Relaxed structures from a DFT study of these cases:
- an O vacancy with added 2 H near the interface of orthorhombic Hf0.5Zr0.5O2(100) on amorphous SiO2
- an O vacancy near the interface of orthorhombic Hf0.5Zr0.5O2(100) on amorphous SiO2

They can include metastable forms and reference structures, such as a clean host or a free molecule. Learned potentials proposed many of the starting structures, and made any amorphous part.

A periodic cell (H2Hf25O173Si37Zr25, charge -2), relaxed in r2SCAN:
262
Lattice="11.3069 0 0 0.0483 11.343 0 0 0 25.8547" pbc="T T T"
O 6.732 1.073 0.125
O 2.893 6.014 0.136
O 4.958 7.645 0.21
O 7.274 8.847 0.228
O 9.315 1.897 0.275
O 0.369 6.795 0.28
O 4.885 4.132 0.36
O 2.457 10.928 0.359
Zr 9.119 4.137 0.939
Zr 2.411 1.846 0.951
Hf 1.112 4.999 0.969
Hf 3.568 9.322 1.089
Zr 11.308 8.607 1.183
Hf 5.9 2.792 1.336
Zr 4.647 5.84 1.298
Zr 6.837 10.704 1.267
Hf 10.469 0.608 1.419
Hf 8.232 7.403 1.384
O 8.803 10.741 1.701
O 4.247 1.607 1.755
O 10.922 3.695 1.802
O 6.603 6.197 1.829
O 1.879 8.436 1.846
O 0.944 1.084 2.423
O 7.678 3.326 2.398
O 2.014 3.404 2.424
O 5.324 10.079 2.396
O 9.912 7.93 2.537
O 3.163 5.572 2.618
O 8.898 5.609 2.553
O 4.171 7.894 2.642
O 6.482 1.022 2.691
O 11.04 10.238 2.651
O 0.683 6.125 2.89
O 7.484 8.674 2.937
O 5.267 4.055 2.96
O 3.023 10.707 2.98
O 9.783 1.626 3.065
Zr 4.611 0.526 3.622
Zr 0.246 2.857 3.611
Zr 7.061 5.123 3.645
Zr 2.437 7.318 3.628
Zr 9.273 9.691 3.718
Hf 7.937 1.829 3.996
Hf 3.408 4.082 4.015
Hf 10.298 6.306 4.01
Hf 5.656 8.585 3.971
Hf 1.275 10.877 3.959
O 3.474 1.992 4.42
O 5.821 6.523 4.449
O 1.24 8.785 4.441
O 10.327 4.245 4.501
O 8.086 11.112 4.489
O 0.502 1.274 4.974
O 7.273 3.562 5.024
O 9.56 8.087 5.034
O 5.062 10.342 5.029
O 2.738 5.809 5.097
O 6.127 1.31 5.228
O 1.656 3.553 5.223
O 8.456 5.834 5.194
O 3.945 8.075 5.237
O 10.724 10.361 5.214
O 6.944 8.8 5.65
O 9.161 2.036 5.691
O 4.659 4.254 5.685
O 0.187 6.511 5.67
O 2.489 11.072 5.67
Zr 0.091 8.608 6.241
Zr 2.282 1.807 6.306
Zr 9.084 4.112 6.305
Zr 4.575 6.338 6.308
Zr 6.832 10.93 6.275
Hf 10.354 0.63 6.539
Hf 5.81 2.87 6.647
Hf 8.084 7.426 6.625
Hf 3.663 9.68 6.619
Hf 1.344 5.109 6.693
O 6.43 6.215 7.142
O 1.944 8.564 7.059
O 8.681 10.797 7.099
O 4.116 1.72 7.179
O 10.891 3.993 7.211
O 0.807 1.081 7.509
O 9.879 8.004 7.617
O 7.553 3.456 7.657
O 3.122 5.642 7.657
O 5.432 10.216 7.702
O 11.062 10.202 7.748
O 6.576 1.155 7.792
O 8.841 5.717 7.826
O 4.272 7.943 7.832
O 1.9 3.384 7.96
O 0.718 6.373 8.244
O 9.72 1.67 8.271
O 7.515 8.571 8.31
O 3.081 10.787 8.337
O 5.207 3.896 8.434
Zr 9.287 9.743 8.789
Zr 2.468 7.44 8.858
Zr 4.828 0.607 8.97
Zr 7.034 5.141 8.99
Zr 11.222 2.909 9.061
Hf 1.234 10.895 9.063
Hf 10.232 6.538 9.224
Hf 7.957 2.082 9.295
Hf 5.666 8.638 9.337
Hf 3.375 3.944 9.357
O 1.2 8.853 9.568
O 5.721 6.585 9.814
H 8.381 0.03 9.857
O 0.762 1.288 9.98
O 3.546 1.886 9.969
O 10.734 4.678 10.081
O 2.632 5.795 10.179
O 9.684 8.298 10.21
O 6.348 1.144 10.282
O 10.662 10.572 10.267
O 8.417 6.12 10.406
O 4.978 10.405 10.43
O 3.805 8.179 10.474
O 1.651 3.506 10.734
O 7.059 3.625 10.674
O 9.534 2.285 10.76
O 6.956 8.932 10.849
O 0.161 6.849 10.957
O 4.461 4.241 11.092
O 2.122 10.803 11.121
Zr 8.985 4.277 11.344
Zr 4.292 6.35 11.413
Zr 0.3 8.888 11.431
Zr 2.137 1.589 11.494
Hf 9.826 0.383 11.696
Zr 6.748 10.963 11.669
Hf 1.014 5.278 11.752
Hf 8.418 7.837 11.874
H 8.072 1.06 12.04
Hf 3.477 9.638 12.225
O 8.579 10.197 12.157
O 1.928 8.399 12.34
Hf 5.855 3.529 12.425
O 0.16 1.505 12.531
O 5.985 5.745 12.462
O 10.751 4.019 12.574
O 2.826 5.795 12.8
O 3.415 0.91 12.942
O 5.963 1.518 12.947
O 8.694 5.967 12.895
O 10.135 8.181 12.938
O 10.977 10.481 12.997
O 4.651 7.716 13.071
O 5.32 10.509 13.17
O 1.786 3.209 13.349
Si 0.168 2.855 13.389
O 7.169 8.137 13.379
O 7.623 3.828 13.466
Si 6.051 7.017 13.553
Si 4.811 0.653 13.718
O 0.61 5.992 13.684
O 4.379 3.536 13.798
Si 10.431 9.35 14.026
Si 7.992 5.258 14.183
Si 2.087 6.183 14.249
O 2.9 9.919 14.179
Si 2.95 3.568 14.49
O 6.664 6.084 14.781
O 10.943 2.644 14.864
O 0.407 8.924 14.884
O 2.514 7.471 15.116
Si 2.011 9.014 15.142
O 9.249 9.611 15.124
O 2.559 4.947 15.21
O 4.828 0.864 15.349
O 8.966 5.116 15.466
O 2.79 2.408 15.616
O 0.447 0.329 15.972
Si 11.074 1.765 16.199
Si 4.132 1.935 16.366
O 9.68 7.443 16.546
O 5.048 3.281 16.578
Si 9.321 9.018 16.645
O 9.541 1.516 16.665
O 1.948 9.605 16.691
Si 9.563 5.855 16.765
Si 0.689 10.525 17.12
O 10.941 5.101 17.16
O 0.549 2.649 17.306
O 7.534 3.126 17.277
O 10.561 9.77 17.389
O 7.891 9.211 17.452
Si 6.087 3.655 17.749
O 3.784 1.426 17.878
Si 8.714 2.207 17.86
Si 11.139 3.826 18.146
O 8.699 5.615 18.101
O 6.161 5.225 18.172
O 0.961 0 18.494
O 8.048 1.022 18.724
O 9.753 3.145 18.695
Si 7.156 8.956 18.904
Si 7.419 5.858 19.013
O 5.649 2.806 19.058
O 5.532 9.069 19.174
Si 4.35 1.885 19.338
O 7.416 7.429 19.325
O 0.731 4.267 19.393
O 1.309 6.886 19.677
O 7.839 10.009 19.927
Si 0.384 10.966 19.933
Si 8.504 0.111 19.973
O 0.592 9.38 20.044
O 10.133 11.296 19.973
O 4.81 0.565 20.126
O 3.376 2.682 20.385
O 7.539 5.095 20.43
Si 1.207 5.425 20.382
O 3.126 8.714 20.379
Si 1.582 8.234 20.546
Si 4.734 8.795 20.587
O 2.68 5.114 20.937
O 1.019 0.44 21.13
O 5.132 4.404 21.208
O 8.104 0.901 21.3
O 5.243 7.448 21.334
Si 3.627 3.924 21.437
Si 4.742 0.177 21.7
Si 6.639 4.642 21.693
O 0.215 5.529 21.66
O 5.091 9.944 21.677
O 1.094 7.953 22.069
O 7.263 3.268 22.245
O 3.308 0.447 22.329
Si 7.302 1.673 22.433
Si 1.735 0.671 22.547
O 5.816 1.049 22.536
O 6.557 5.794 22.833
Si 0.484 6.637 22.823
Si 5.499 7.03 22.887
O 3.427 3.673 23.029
O 1.435 2.157 23.118
O 4.12 6.671 23.627
O 10.427 6.789 23.665
O 6.181 8.243 23.734
O 1.277 10.935 23.651
O 8.139 1.417 23.789
O 1.656 6.224 23.83
Si 2.536 2.863 24.132
Si 2.861 6.961 24.655
O 3.32 1.727 24.946
O 2.697 8.492 25.127
Si 5.884 8.685 25.249
Si 1.157 11.1 25.244
Si 7.938 1.917 25.288
Si 10.209 6.454 25.26
O 1.889 3.596 25.476
O 10.702 4.812 25.512
O 7.443 3.421 25.616
O 5.213 10.112 25.625
O 0.594 1.225 25.748
O 8.651 5.908 25.785
O 9.698 7.993 25.844
O 11.209 10.255 25.848

A periodic cell (H2Hf25O173Si37Zr25, charge -2), relaxed in r2SCAN:
262
Lattice="11.3069 0 0 0.0483 11.343 0 0 0 25.8547" pbc="T T T"
O 11.183 10.265 0.002
O 6.73 1.064 0.13
O 2.882 6.005 0.137
O 4.948 7.643 0.211
O 7.267 8.847 0.234
O 9.308 1.876 0.252
O 0.357 6.788 0.284
O 4.883 4.124 0.369
O 2.44 10.923 0.354
Zr 9.113 4.124 0.939
Zr 2.416 1.843 0.956
Hf 1.098 4.984 0.965
Hf 3.559 9.322 1.085
Zr 11.298 8.608 1.179
Hf 5.903 2.783 1.344
Zr 4.645 5.838 1.297
Zr 6.833 10.701 1.272
Hf 10.461 0.616 1.429
Hf 8.231 7.398 1.386
O 4.253 1.593 1.749
O 8.795 10.749 1.718
O 10.917 3.673 1.799
O 6.605 6.188 1.82
O 1.867 8.439 1.851
O 0.94 1.09 2.439
O 7.685 3.315 2.402
O 2.022 3.413 2.41
O 5.314 10.085 2.39
O 8.901 5.609 2.547
O 9.912 7.928 2.538
O 3.184 5.591 2.639
O 4.165 7.917 2.64
O 11.039 10.238 2.648
O 6.479 1.02 2.719
O 0.693 6.119 2.896
O 7.481 8.678 2.935
O 5.278 4.046 2.962
O 3.008 10.715 2.993
O 9.78 1.609 3.088
Zr 4.607 0.508 3.634
Zr 0.258 2.848 3.622
Zr 7.067 5.115 3.638
Zr 2.43 7.349 3.63
Zr 9.272 9.705 3.719
Hf 7.942 1.801 4.03
Hf 3.417 4.088 4.01
Hf 10.312 6.303 4.008
Hf 5.66 8.599 3.968
Hf 1.25 10.887 3.973
O 3.482 1.995 4.405
O 5.829 6.535 4.424
O 10.324 4.228 4.475
O 1.234 8.809 4.469
O 8.072 11.088 4.524
O 0.502 1.286 5.021
O 7.284 3.555 5.033
O 9.568 8.095 5.031
O 5.057 10.338 5.019
O 2.744 5.827 5.107
O 1.674 3.567 5.201
O 8.482 5.813 5.174
O 3.941 8.078 5.214
O 10.68 10.402 5.214
O 6.175 1.293 5.302
O 9.154 1.995 5.744
O 4.657 4.249 5.68
O 0.163 6.511 5.691
O 6.956 8.808 5.673
O 2.465 11.1 5.68
Zr 2.315 1.82 6.288
Zr 9.115 4.073 6.295
Zr 4.57 6.356 6.283
Zr 0.036 8.671 6.303
Zr 6.862 10.895 6.343
Hf 5.851 2.888 6.644
Hf 8.134 7.394 6.566
Hf 3.598 9.669 6.587
Hf 10.371 0.604 6.651
Hf 1.362 5.158 6.654
O 6.431 6.13 7.023
O 4.152 1.717 7.116
O 10.952 3.982 7.13
O 1.937 8.464 7.056
O 8.694 10.805 7.223
O 0.826 1.197 7.607
O 9.858 7.985 7.637
O 5.323 10.233 7.631
O 7.631 3.451 7.701
O 3.161 5.661 7.689
O 11.177 10.242 7.698
O 8.802 5.68 7.812
O 4.299 7.983 7.823
O 6.536 1.211 7.912
O 1.989 3.438 7.898
O 0.755 6.274 8.32
O 7.42 8.289 8.291
O 3.019 10.765 8.334
O 9.75 1.781 8.401
O 5.243 3.956 8.394
Zr 6.923 5.292 8.903
Zr 2.521 7.469 8.869
Zr 4.787 0.582 8.961
Zr 0.194 2.913 8.958
Zr 8.78 9.709 9.05
Hf 1.179 10.879 9.127
Hf 10.216 6.466 9.159
Hf 7.912 2.027 9.299
Hf 3.427 4.055 9.321
Hf 5.697 8.821 9.276
O 1.2 8.803 9.596
O 3.43 1.914 9.727
O 5.704 6.677 9.665
O 10.336 4.393 9.813
H 8.265 0.123 9.927
O 0.567 1.268 10.14
O 2.724 5.866 10.245
O 9.64 8.144 10.242
O 10.621 10.419 10.314
O 7.3 3.74 10.374
O 8.427 5.993 10.387
O 3.877 8.239 10.508
O 4.924 10.484 10.469
O 6.218 1.467 10.566
O 1.658 3.576 10.615
O 7.24 9.071 10.831
O 4.702 4.425 10.982
O 0.062 6.599 10.99
O 9.182 2.236 11.069
O 2.175 10.865 11.087
Zr 4.458 6.486 11.428
Zr 0.167 8.735 11.397
Zr 2.336 1.572 11.508
Zr 9.039 4.29 11.48
Hf 10.158 0.511 11.625
Zr 6.702 11.018 11.661
H 4.022 2.395 11.834
Hf 1.259 5.301 11.817
Hf 8.304 7.586 11.816
Hf 5.782 3.081 12.079
O 6.427 6.483 12.107
O 1.858 8.357 12.284
Hf 3.383 9.664 12.306
O 8.507 11.229 12.39
O 10.911 3.995 12.481
O 0.4 1.507 12.637
O 3.007 5.868 12.845
O 9.951 8.218 12.883
O 10.994 10.398 12.948
O 3.386 0.613 13.049
O 8.819 5.837 12.987
O 5.992 1.295 13.114
O 7.448 3.848 13.212
O 4.641 7.791 13.177
O 5.311 10.329 13.187
O 1.986 3.312 13.269
Si 0.372 2.915 13.389
Si 6.147 7.323 13.528
O 7.338 8.37 13.482
O 4.634 3.577 13.717
Si 4.808 0.427 13.825
O 0.782 5.884 13.755
Si 10.371 9.329 13.999
Si 7.818 5.183 14.112
Si 2.251 6.155 14.324
O 2.789 9.827 14.254
Si 3.212 3.582 14.413
O 6.531 6.109 14.583
O 11.117 2.745 14.853
O 0.316 8.793 14.856
O 9.216 9.645 15.104
O 2.836 4.925 15.215
Si 1.896 8.941 15.217
O 2.491 7.433 15.26
O 4.803 0.667 15.453
O 2.909 2.376 15.471
O 8.687 5.003 15.478
O 0.389 0.32 15.961
Si 11.123 1.811 16.16
Si 4.132 1.841 16.37
O 9.521 7.38 16.437
O 9.561 1.643 16.558
O 5.091 3.155 16.572
Si 9.217 8.974 16.589
Si 9.414 5.788 16.696
O 1.782 9.566 16.746
O 10.818 5.038 17.031
Si 0.54 10.523 17.136
O 0.599 2.666 17.293
O 7.535 3.079 17.36
O 7.787 9.166 17.396
O 10.432 9.725 17.385
Si 8.764 2.183 17.845
Si 6.07 3.574 17.779
O 3.682 1.421 17.884
Si 11.129 3.84 18.09
O 8.654 5.586 18.101
O 6.114 5.152 18.175
O 0.749 0.049 18.49
O 8.192 0.914 18.65
O 9.795 3.109 18.7
Si 7.094 8.926 18.867
Si 7.364 5.82 19.003
O 5.599 2.729 19.077
O 5.482 9.071 19.173
Si 4.267 1.852 19.349
O 0.714 4.364 19.306
O 7.332 7.395 19.282
O 1.339 6.923 19.677
O 7.813 9.96 19.884
Si 8.477 0.058 19.982
O 0.617 9.396 20.021
Si 0.333 10.969 19.976
O 4.699 0.522 20.135
O 10.085 11.213 20.211
O 3.322 2.672 20.401
O 7.506 5.085 20.43
Si 1.201 5.458 20.356
O 3.125 8.753 20.441
Si 1.586 8.258 20.566
Si 4.734 8.807 20.612
O 2.659 5.109 20.925
O 1.044 0.458 21.113
O 7.94 0.905 21.223
O 5.106 4.385 21.201
O 5.236 7.45 21.342
Si 3.598 3.92 21.439
O 0.202 5.55 21.632
Si 4.704 0.166 21.72
Si 6.609 4.636 21.697
O 5.133 9.949 21.696
O 1.061 7.973 22.075
O 7.244 3.273 22.259
O 3.279 0.384 22.383
Si 7.239 1.677 22.422
O 5.738 1.095 22.541
Si 1.712 0.663 22.559
O 6.529 5.783 22.838
Si 0.466 6.641 22.815
Si 5.485 7.028 22.895
O 3.406 3.681 23.032
O 1.426 2.153 23.121
O 4.103 6.675 23.63
O 10.412 6.775 23.662
O 6.179 8.233 23.742
O 1.216 10.939 23.654
O 8.097 1.392 23.763
O 1.641 6.226 23.82
Si 2.526 2.861 24.135
Si 2.842 6.955 24.658
O 3.315 1.728 24.947
O 2.678 8.486 25.133
Si 7.928 1.903 25.27
Si 10.201 6.445 25.26
Si 5.878 8.682 25.254
Si 1.132 11.105 25.25
O 1.879 3.593 25.475
O 10.696 4.803 25.51
O 7.44 3.408 25.608
O 5.203 10.108 25.623
O 0.588 1.232 25.762
O 8.646 5.901 25.786
O 9.689 7.989 25.84

A periodic cell (H2Hf25O173Si37Zr25), relaxed in r2SCAN:
262
Lattice="11.3069 0 0 0.0483 11.343 0 0 0 25.8547" pbc="T T T"
O 11.194 10.294 0.015
O 6.749 1.083 0.128
O 2.888 6.027 0.134
O 4.959 7.671 0.203
O 7.281 8.86 0.234
O 9.324 1.893 0.254
O 0.359 6.797 0.287
O 2.456 10.938 0.347
O 4.896 4.133 0.375
Zr 2.44 1.861 0.935
Zr 9.13 4.136 0.919
Hf 1.108 4.991 0.924
Hf 3.572 9.322 1.036
Zr 11.314 8.624 1.163
Hf 5.931 2.794 1.33
Zr 4.662 5.859 1.266
Zr 6.855 10.715 1.251
Hf 10.482 0.631 1.419
Hf 8.25 7.416 1.375
O 4.276 1.608 1.749
O 8.819 10.757 1.718
O 10.933 3.7 1.802
O 6.614 6.211 1.826
O 1.881 8.457 1.853
O 0.959 1.11 2.446
O 7.71 3.336 2.401
O 2.046 3.435 2.413
O 5.34 10.104 2.381
O 9.935 7.943 2.533
O 3.232 5.605 2.643
O 8.916 5.626 2.555
O 4.183 7.935 2.628
O 6.509 1.04 2.715
O 11.061 10.253 2.663
O 0.723 6.137 2.908
O 7.507 8.69 2.94
O 5.309 4.041 2.978
O 3.031 10.739 3.002
O 9.809 1.636 3.091
Zr 4.621 0.53 3.596
Zr 0.286 2.874 3.598
Zr 7.079 5.133 3.624
Zr 2.449 7.348 3.594
Zr 9.296 9.714 3.701
Hf 5.672 8.611 3.934
Hf 7.971 1.834 3.998
Hf 3.448 4.099 3.998
Hf 10.327 6.318 3.989
Hf 1.278 10.91 3.962
O 3.499 2.006 4.414
O 5.844 6.55 4.44
O 10.349 4.255 4.49
O 1.263 8.813 4.466
O 8.114 11.117 4.501
O 0.528 1.308 5.027
O 7.317 3.577 5.04
O 9.592 8.109 5.031
O 5.089 10.36 5.01
O 2.772 5.838 5.111
O 1.697 3.582 5.206
O 8.492 5.845 5.192
O 3.964 8.102 5.226
O 10.736 10.406 5.249
O 6.209 1.316 5.294
O 6.981 8.828 5.644
O 9.186 2.029 5.745
O 4.7 4.271 5.69
O 0.197 6.536 5.695
O 2.487 11.098 5.696
Zr 0.115 8.649 6.238
Zr 2.335 1.829 6.268
Zr 9.138 4.106 6.28
Zr 4.593 6.372 6.264
Zr 6.882 10.915 6.261
Hf 10.398 0.656 6.605
Hf 5.886 2.903 6.629
Hf 1.39 5.16 6.648
Hf 8.133 7.436 6.559
Hf 3.675 9.697 6.585
O 4.186 1.728 7.097
O 6.451 6.232 7.077
O 1.962 8.545 7.088
O 10.965 3.996 7.158
O 8.715 10.839 7.155
O 0.862 1.157 7.614
O 9.915 7.982 7.617
O 5.436 10.257 7.641
O 7.661 3.456 7.71
O 3.18 5.681 7.697
O 8.798 5.719 7.832
O 4.314 8.006 7.834
O 11.094 10.229 7.798
O 6.574 1.18 7.936
O 2.008 3.437 7.897
O 0.779 6.298 8.325
O 7.538 8.581 8.282
O 3.084 10.791 8.342
O 9.787 1.741 8.418
O 5.267 3.955 8.395
Zr 9.283 9.685 8.808
Zr 4.775 0.658 8.917
Zr 6.948 5.26 8.917
Zr 2.537 7.489 8.876
Zr 0.221 2.903 8.964
Hf 10.246 6.413 9.175
Hf 1.26 10.89 9.151
Hf 7.943 2.008 9.303
Hf 3.44 4.085 9.323
Hf 5.72 8.755 9.277
O 1.209 8.825 9.625
O 3.439 1.938 9.729
O 5.739 6.682 9.661
H 8.211 11.316 9.712
O 10.348 4.379 9.818
O 0.613 1.254 10.167
O 9.647 8.155 10.2
O 2.737 5.89 10.255
O 10.635 10.444 10.32
O 5.172 10.509 10.269
O 7.331 3.726 10.386
O 8.442 5.987 10.404
O 3.915 8.268 10.521
O 6.273 1.444 10.589
O 1.677 3.586 10.613
O 7.118 9.043 10.866
O 4.718 4.429 10.983
O 0.058 6.594 11.009
O 9.217 2.201 11.071
O 2.269 10.867 11.09
Zr 0.165 8.71 11.425
Zr 2.369 1.582 11.54
Zr 9.047 4.287 11.513
Zr 4.455 6.496 11.451
Hf 10.226 0.529 11.669
Zr 6.699 10.98 11.728
H 4.067 2.36 11.834
Hf 1.276 5.297 11.838
Hf 8.267 7.6 11.807
Hf 5.809 3.076 12.087
O 6.409 6.48 12.125
O 1.846 8.333 12.309
O 8.534 11.199 12.308
O 10.931 3.979 12.478
Hf 3.343 9.644 12.452
O 0.453 1.508 12.67
O 3.016 5.883 12.86
O 9.918 8.237 12.856
O 8.814 5.849 12.984
O 11.005 10.383 12.965
O 3.385 0.609 13.095
O 6.011 1.285 13.138
O 7.476 3.849 13.207
O 4.632 7.807 13.207
O 5.292 10.334 13.206
O 2.018 3.325 13.269
Si 0.405 2.927 13.416
O 7.327 8.372 13.483
Si 6.14 7.321 13.555
O 4.657 3.574 13.706
O 0.796 5.855 13.769
Si 4.817 0.447 13.866
Si 10.346 9.316 14.013
Si 7.832 5.186 14.129
O 2.72 9.819 14.325
Si 3.246 3.576 14.43
Si 2.258 6.142 14.353
O 6.534 6.102 14.592
O 11.13 2.752 14.861
O 0.281 8.738 14.851
O 9.187 9.646 15.095
O 2.873 4.921 15.225
O 2.473 7.421 15.292
Si 1.834 8.908 15.291
O 4.815 0.659 15.485
O 2.931 2.363 15.466
O 8.703 5.003 15.48
O 0.379 0.318 15.967
Si 11.128 1.817 16.177
Si 4.137 1.839 16.403
O 9.496 7.389 16.427
O 9.564 1.664 16.551
O 5.093 3.154 16.582
Si 9.172 8.977 16.592
Si 9.418 5.796 16.71
O 1.704 9.542 16.797
O 10.828 5.055 17.033
Si 0.482 10.539 17.167
O 0.615 2.681 17.29
O 7.536 3.074 17.37
O 7.737 9.166 17.375
O 10.373 9.745 17.385
Si 6.075 3.573 17.795
O 3.673 1.42 17.906
Si 8.775 2.19 17.854
Si 11.142 3.854 18.093
O 8.654 5.588 18.105
O 6.115 5.151 18.182
O 0.675 0.085 18.502
O 8.234 0.906 18.65
O 9.808 3.121 18.698
Si 7.073 8.93 18.864
Si 7.363 5.824 19.01
O 5.6 2.723 19.086
O 5.466 9.082 19.174
O 0.734 4.373 19.302
O 7.321 7.4 19.272
Si 4.266 1.855 19.372
O 1.34 6.937 19.672
O 7.81 9.958 19.868
Si 8.473 0.052 19.993
O 0.626 9.413 20.004
Si 0.312 10.98 20
O 4.698 0.528 20.158
O 10.071 11.198 20.289
O 3.32 2.683 20.413
O 7.516 5.093 20.437
Si 1.209 5.472 20.352
O 3.123 8.765 20.453
Si 1.586 8.273 20.559
Si 4.731 8.816 20.618
O 2.666 5.132 20.929
O 1.055 0.473 21.111
O 7.899 0.91 21.208
O 5.114 4.399 21.193
O 5.239 7.455 21.338
Si 3.606 3.941 21.433
O 0.206 5.559 21.626
Si 4.71 0.166 21.741
Si 6.615 4.642 21.698
O 5.138 9.949 21.711
O 1.058 7.99 22.071
O 7.239 3.278 22.271
O 3.284 0.383 22.407
Si 7.232 1.682 22.422
Si 1.719 0.671 22.555
O 5.736 1.095 22.576
O 6.531 5.785 22.845
Si 0.465 6.656 22.8
Si 5.496 7.035 22.885
O 3.42 3.706 23.032
O 1.44 2.16 23.129
O 4.112 6.699 23.634
O 10.413 6.789 23.656
O 6.202 8.236 23.734
O 1.21 10.951 23.654
O 8.116 1.4 23.755
O 1.634 6.242 23.822
Si 2.545 2.875 24.119
Si 2.843 6.967 24.64
O 3.339 1.754 24.952
O 2.676 8.497 25.135
Si 10.208 6.462 25.246
Si 5.899 8.698 25.234
Si 1.145 11.125 25.243
Si 7.949 1.915 25.254
O 1.894 3.606 25.467
O 10.704 4.813 25.496
O 7.458 3.42 25.608
O 5.225 10.125 25.609
O 0.608 1.252 25.77
O 8.659 5.917 25.791
O 9.702 8.008 25.834
